{"formula": "Ag4 Mg2 Sr1", "sg": "I4/mmm, No. 139", "xc": "DFT-r2SCAN", "remark": "doubtful", "DOS within ~0.2 eV of EF [states/eV per atom]": 0.326}
{"formula": "WReSSe3", "sg": "Pmn21", "case": "sheet, 1 layer", "xc": "HSE06+D3(BJ)", "remark": "doubtful: the cells may differ in a second way, such as a distortion that only some of them made, so their differences needn't come from the stated change", "DOS within ~0.2 eV of EF [states/eV per atom]": 0.361}
{"formula": "La1 Rh1 Sb2", "case": "film, in (100) orientation,, slab thickness of about 13 Å, indexed in the ordered cell, La atoms nearest the surface replaced with Lu", "xc": "DFT-HSE06", "DOS within ~0.2 eV of EF [states/eV per atom]": 0.522}
{"formula": "Co2 Hf2 Zn1", "sg": "Immm, No. 71", "xc": "DFT-PBEsol", "DOS within ~0.2 eV of EF [states/eV per atom]": 0.858, "VRH shear modulus G [GPa]": 53.06, "E_Hill [GPa]": 144.0, "Poisson's ratio (Voigt–Reuss–Hill average)": 0.357, "longitudinal wave speed cL in a polycrystal [km/s]": 4.458, "S-wave velocity of the polycrystalline material [km/s]": 2.104}
{"formula": "Fe2 Ni1 W1", "sg": "I-4m2, No. 119", "case": "(100)-oriented surface, 3.6 Å thick layer", "xc": "SOGGA", "DOS within ~0.2 eV of EF [states/eV per atom]": 1.383, "degree of spin polarisation around EF [%]": -47.21, "max. atomic spin moment ms [μ_B]": 2.730}
{"formula": "Au1 Ge1 Zr4", "sg": "P4/mcc, No. 124", "case": "(101)-oriented surface, 4.2 Å thick layer", "xc": "HSEsol", "DOS within ~0.2 eV of EF [states/eV per atom]": 0.682}
{"formula": "NpAl4", "sg": "Imma", "case": "(100) surface, 6.6 Å film", "xc": "DFT-PBEsol", "remark": "not the ground state; doubtful", "DOS within ~0.2 eV of EF [states/eV per atom]": 1.883, "degree of spin polarisation around EF [%]": 70.99}
{"formula": "Pd5 Pt1", "sg": "P-6m2, No. 187", "case": "(11-20)-oriented surface, 8.2 Å thick layer", "xc": "HSE12s", "DOS within ~0.2 eV of EF [states/eV per atom]": 1.271}
{"formula": "Ga1 Ti3", "sg": "Pm-3m, No. 221", "case": "(111)-oriented surface, 11.5 Å thick layer", "xc": "DFT-HSE06", "DOS within ~0.2 eV of EF [states/eV per atom]": 0.916}
{"formula": "Al1 Pt1 Ru1 Zn1", "sg": "F-43m, No. 216", "case": "(110)-oriented surface, 8.5 Å thick layer", "xc": "r2SCAN+SOC", "remark": "doubtful", "DOS within ~0.2 eV of EF [states/eV per atom]": 0.586}
{"formula": "Au3 V1", "sg": "P4/nmm, No. 129", "case": "(101)-oriented surface, 9.1 Å thick layer", "xc": "DFT-PBEsol", "DOS within ~0.2 eV of EF [states/eV per atom]": 0.660}
{"formula": "Nb2 Ru5 Ti3", "sg": "P2/m, No. 10", "case": "(110)-oriented surface, 5.6 Å thick layer", "xc": "DFT-r2SCAN", "DOS within ~0.2 eV of EF [states/eV per atom]": 0.776}
{"formula": "Al1 Ni1 P1", "case": "film, in (110) orientation,, slab thickness of about 12 Å, indexed in the ordered cell, Al atoms nearest the surface replaced with In", "xc": "DFT-r2SCAN", "DOS within ~0.2 eV of EF [states/eV per atom]": 0.355}
{"formula": "Al2 Mn2 V3", "sg": "R-3m, No. 166", "case": "(10-11)-oriented surface, 3.5 Å thick layer", "xc": "DFT-r2SCAN", "remark": "doubtful", "DOS within ~0.2 eV of EF [states/eV per atom]": 0.643, "degree of spin polarisation around EF [%]": 15.30, "max. atomic spin moment ms [μ_B]": 4.111}
{"formula": "Ba1 In3 Zn1", "sg": "I4mm, No. 107", "xc": "SCAN+rVV10", "DOS within ~0.2 eV of EF [states/eV per atom]": 0.345}
{"formula": "USi2", "sg": "I41/amd", "case": "(100) surface, 5.8 Å film", "xc": "r2SCAN+SOC", "DOS within ~0.2 eV of EF [states/eV per atom]": 2.584}
{"formula": "Ni3AuInBi", "sg": "P3m1", "case": "(11-20) surface, 8.8 Å film", "xc": "DFT-PBEsol", "DOS within ~0.2 eV of EF [states/eV per atom]": 0.702}
{"formula": "Sn1 Zr3", "sg": "Cmcm, No. 63", "case": "(001)-oriented surface, 10.3 Å thick layer", "xc": "DFT-r2SCAN", "DOS within ~0.2 eV of EF [states/eV per atom]": 1.176}
{"formula": "TlSe-type In0.5Ga0.5Se", "xc": "HISS", "DOS within ~0.2 eV of EF [states/eV per atom]": 0.059}
{"formula": "Rh3 W1", "sg": "Pmmn, No. 59", "xc": "DFT-r2SCAN", "DOS within ~0.2 eV of EF [states/eV per atom]": 0.799}
{"formula": "Cr2 N1 Rh1", "sg": "R3m, No. 160", "case": "(11-20)-oriented surface, 8.0 Å thick layer", "xc": "SCAN+rVV10", "DOS within ~0.2 eV of EF [states/eV per atom]": 0.949}
{"formula": "As1 Hf1 Rh1", "case": "film, in (10-10) orientation,, slab thickness of about 11 Å, indexed in the ordered cell, Hf atoms nearest the surface replaced with Ti", "xc": "DFT-PBEsol", "DOS within ~0.2 eV of EF [states/eV per atom]": 0.698}
{"formula": "La1 Nb1 O1 P1", "sg": "P4/nmm, No. 129", "case": "(100)-oriented surface, 12.0 Å thick layer", "xc": "DFT-HSE06", "DOS within ~0.2 eV of EF [states/eV per atom]": 0.241}
{"formula": "Co2 Ge2 La2 N1", "sg": "C2/m, No. 12", "xc": "DFT-HSE06", "DOS within ~0.2 eV of EF [states/eV per atom]": 0.591}
{"formula": "Bi4 Ni1", "sg": "P4/nbm, No. 125", "case": "(100)-oriented surface, 13.0 Å thick layer", "xc": "HISS+SOC", "remark": "doubtful", "DOS within ~0.2 eV of EF [states/eV per atom]": 0.397}
{"formula": "PdNiSn2", "sg": "P-3m1", "case": "(11-20) surface, 8.0 Å film", "xc": "vdW-DF3-opt1", "DOS within ~0.2 eV of EF [states/eV per atom]": 0.649}
{"formula": "phi-AgIn2", "sg": "I4/mcm, No. 140", "case": "(100)-oriented surface, 10.2 Å thick layer", "xc": "vdW-DF-cx", "DOS within ~0.2 eV of EF [states/eV per atom]": 0.451}
{"formula": "La1 Mg2 Zn2", "sg": "I4/mmm, No. 139", "case": "(100)-oriented surface, 6.5 Å thick layer", "xc": "rMS-RPBEl", "DOS within ~0.2 eV of EF [states/eV per atom]": 0.808}
{"formula": "Hf1 Sc1 Zn2", "case": "film, in (110) orientation,, thickness: approx. 9 Å", "xc": "DFT-HSE06", "DOS within ~0.2 eV of EF [states/eV per atom]": 0.606}
{"formula": "Cu3 O6 V1", "sg": "Cmc21, No. 36", "case": "(100)-oriented surface, 7.9 Å thick layer", "xc": "DFT (LDA)", "DOS within ~0.2 eV of EF [states/eV per atom]": 0.596, "degree of spin polarisation around EF [%]": 2.78, "max. atomic spin moment ms [μ_B]": 0.468}
{"formula": "Nb1 Ru1 Ta2", "sg": "Fm-3m, No. 225", "case": "(110)-oriented surface, 11.3 Å thick layer", "xc": "r2SCAN-L", "DOS within ~0.2 eV of EF [states/eV per atom]": 0.860}
{"formula": "Bi3 Ni1", "sg": "Pnma, No. 62", "case": "(010)-oriented surface, 4.1 Å thick layer", "xc": "DFT (LDA)", "DOS within ~0.2 eV of EF [states/eV per atom]": 0.391}